scandium aluminate perovskite; r2SCAN; distance to the convex hull 15 meV per atom; atomisation energy per atom 6.80 eV per atom; density 4.29 g/cm^3; vs experiment: density 4.28 g/cm³ (perovskite)
quartz (silica) (P3_221, trigonal), B incorporated on the Si sublattice neighboring N incorporated on the O sublattice (BSi–NO); r2SCAN (remark: B_Si–N_O(+3) may not be converged; B_Si–N_O(+2) has rearranged away from the named sites; the host may rearrange around B_Si–N_O(+2); the host may rearrange around B_Si–N_O(+3)); (+3/+2) defect level above the top of the valence band -0.69 eV
zircon (ZrSiO4), Y incorporated on the Zr sublattice neighboring Y incorporated on the Zr sublattice (YZr–YZr); HSE06; magnetic moment (q = -1) 1 μ_B; magnetic moment (q = -2) 0 μ_B
VAu4 intermetallic (I4/m, tetragonal), (101) facet, Au termination above Au and V; r2SCAN; work function φ 4.9 eV
β-gallium(III) oxide (C2/m, monoclinic), Ti interstitial migration, charge state +2; HSE06 (remark: In r2SCAN a form with the displaced host atom further from the guest, or the host further rearranged, lies up to 0.2 eV below the lowest compact form; In r2SCAN, at the highest saddle, a mostly filled level lies 0.21 eV above the host's conduction edge, so with that method's gap the defect may not hold this charge there; The program warned of excitonic_instability at the lowest form or on the highest hop, so an electronic state may not be the lowest; At the highest saddle the closed shell isn't the lowest electronic state); migration energy barrier along the [0 0 1] direction 1.60 eV
Pd0.5Ni0.5Si (Pnma, orthorhombic), disordered solid solution; r2SCAN; ΔH_mix 34.9 meV per atom; regular-solution interaction parameter 0.279 eV per shared site; density 6.86 g/cm^3; (V − V_Vegard)/V_Vegard 0.9 %
ZnPdF6 (R-3), F vacancy; HSE06; (+1/0) defect level above the top of the valence band 1.15 eV; (+1/0) defect level below the bottom of the conduction band 2.71 eV
Ti2Ir9Zn (P4/mmm), neutral Ti vacancy, Ti-rich; r2SCAN; E_f (unrelaxed) 5.83 eV; net moment change 0.0 μ_B
cubic antiperovskite Ca3GeO, Ca self-interstitial (Ca_i); r²SCAN with HSE06 band edges (remark: further charges may be stable); number of unpaired electrons (q = +2) 0.00; number of unpaired electrons (q = +1) 1
Li4InAsO6 (C2), In vacancy, in the growth that favours it most; r²SCAN with HSE06 band edges (remark: further charges may be stable); formation energy with the Fermi level at midgap 2.35 eV
cation-ordered rock-salt lithium orthoniobate, Mg incorporated on the Li sublattice (MgLi); HSE06 (remark: further charges may be stable); FWHM at 300 K of the luminescence from hole capture by a centre of charge 0 0.73 eV
B2 TiRu (Pm-3m, cubic), (110) facet, TiRu termination above TiRu; r2SCAN; mean tensile surface stress (τ_11 + τ_22)/2 2.6 N/m
BaSe3 (P-421m), Br on Se's site, site 4e at 0.19 0.69 0.48; r²SCAN+rVV10 with HSE06 band edges; number of unpaired electrons (q = +1) 0.00; number of unpaired electrons (q = 0) 1; number of unpaired electrons (q = -1) 0.00
orthorhombic ruthenium sesquisilicide, missing Si atom (VSi), position 8d, fractional coordinates 0.18, 0.06, 0.59, growth limit with the lowest E_form for this defect; r²SCAN with HSE06 band edges (remark: further charges may be stable); formation energy with the Fermi level at midgap 1.81 eV
La3SbS6 (Cmc2_1, orthorhombic), (010) facet, Sb termination above 2 S, S and 3 La; r²SCAN+rVV10; E_surf 0.8 J/m^2
β-iron(II) sulfate, (011) facet, half a plane of FeO2 termination above O, from the bulk band edges; r²SCAN+U; CBM depth below vacuum 3.6 eV